| Crystal | Symmetry | System | Functional | Remark | Result |
|---|---|---|---|---|---|
| antipolar orthorhombic (Pbca) HfO2 with Sr on 6.25% of the cation sites and compensating vacancies on 3.12% of the O sites, with the dopants filling adjacent cation planes in turn, normal to the polar phase's b axis | - | stress-free, Hf30Sr2O62 cell | r2SCAN+rVV10 | not checked against measurements | energy relative to the polar Pca21 phase -22.9 meV per formula unit |
| AlRu | #221 | point defect Zr_Ru | r2SCAN + defect scattering theory | not checked against measurements; may not be converged with the cell's size | residual resistivity in the dilute limit 8.93 μΩ cm per at.% |
| the gas-phase reaction TeMe(NCO) → TeMe + NCO | - | - | a collision-limit estimate on ωB97M(2)//PBE0-D3(BJ) | not checked against measurements; spin-orbit coupling is treated only roughly | log10 of an upper bound on the high-pressure rate constant in s⁻¹ (200 °C) -10.8; log10 of an upper bound on the high-pressure rate constant in s⁻¹ (300 °C) -5.9; log10 of an upper bound on the high-pressure rate constant in s⁻¹ (400 °C) -2.4 |
| HCN adsorbed on Si-terminated PtSi(011) (axes b < a < c) | - | - | rev-vdW-DF2 | - | zero-point energy change on adsorption 0.07 eV; net Bader charge on the adsorbate -1.19 e; work function change on adsorption (one adsorbate per 1.58 nm²) -0.10 eV; highest harmonic wavenumber of the adsorbate 2952 cm-1 |